Computed values

1. In4AlP4Sb (Imm2), at 2 GPa: LDA (remark: doubtful) direction-averaged hole mass m_h (harmonic mean) 0.123 m₀
2. triclinic C13H12N2O2 (P-1, no. 2): rVV10 (remark: doubtful) direction-averaged hole mass m_h (harmonic mean) 4.251 m₀
3. tetragonal Ti3Pt4Bi4 (I-42m, no. 121): WC direction-averaged hole mass m_h (harmonic mean) 0.572 m₀
4. tetragonal KAlSe2 (I4/mcm, no. 140), (001) plane strained biaxially by +2.4%: PBEsol+D3(BJ) (remark: doubtful) direction-averaged hole mass m_h (harmonic mean) 0.758 m₀
5. trigonal Ca6SbP5 (P31m, no. 157): r²SCAN direction-averaged hole mass m_h (harmonic mean) 0.496 m₀
6. monoclinic MgK2SiTeSe3 (Cm, no. 8): LDA (remark: doubtful) direction-averaged hole mass m_h (harmonic mean) 0.724 m₀
7. RbMg4Bi3 (P4/mmm): r²SCAN direction-averaged hole mass m_h (harmonic mean) 0.464 m₀
8. tetragonal ZnGaAlS4 (I-4, no. 82), (001) biaxial strain, ε_∥ = +2.4%, ε_⊥ = 0: r²SCAN direction-averaged hole mass m_h (harmonic mean) 0.688 m₀, strain energy per atom 7.259 meV/atom, average of the two in-plane principal stresses (tension taken as positive) 2.364 GPa
9. trigonal ordered NaTaSe1.5S0.5 (P3m1, no. 156): GLLB-SC (remark: doubtful) direction-averaged hole mass m_h (harmonic mean) 0.776 m₀
10. tetragonal ordered Sr2Zn0.5Cd0.5Pb2OS6 (P-4, no. 81): r2SCAN+rVV10 (remark: doubtful) direction-averaged hole mass m_h (harmonic mean) 0.452 m₀
11. trigonal Mg2GeS4 (P-3m1, no. 164), cell parameters taken from Mg2SiS4: GGA-PBEsol direction-averaged hole mass m_h (harmonic mean) 2.131 m₀, shear modulus (VRH average) 28.17 GPa, VRH-averaged elastic modulus E 73.42 GPa, elastic constant C11 87.06 GPa, elastic constant C12 44.64 GPa
12. trigonal Ba3NiNb2O9 (P-3m1, no. 164), uniaxial strain ∥ [11-20]: -2.25%, transverse dimensions constant: GGA-PBEsol (remark: doubtful) direction-averaged hole mass m_h (harmonic mean) 3.102 m₀
13. LaScAl2O6 (P4/mmm): GGA-PBEsol direction-averaged hole mass m_h (harmonic mean) 0.828 m₀
14. rhombohedral LaSn2BiO6 (R-3, no. 148): r²SCAN direction-averaged hole mass m_h (harmonic mean) 1.692 m₀
15. rhombohedral BaIn2SnO6 (R-3, no. 148): LDA (remark: doubtful) direction-averaged hole mass m_h (harmonic mean) 2.442 m₀
16. tetragonal CaAl2Te4 (I422, no. 97), (110) plane strained biaxially by +1%: GGA-PBEsol (remark: doubtful) direction-averaged hole mass m_h (harmonic mean) 0.461 m₀